Computed values

beta-iron monoboride(001) slab [Pnma], slab thickness = 6.0 Å; GGA-PBE; N(E) within ~0.2 eV of EF 0.622 states/eV per atom; spin polarization near the Fermi level -37.17 %; maximum local spin moment 2.001 μB
rock salt titanium nitride(001) slab, slab thickness = 10.6 Å; r²SCAN; N(E) within ~0.2 eV of EF 0.418 states/eV per atom
hcp yttrium(10-10) slab, slab thickness = 15.6 Å; r²SCAN+rVV10; N(E) within ~0.2 eV of EF 1.759 states/eV per atom
ZrTiSi2 [Pmn21]; GGA-PBEsol; N(E) within ~0.2 eV of EF 0.292 states/eV per atom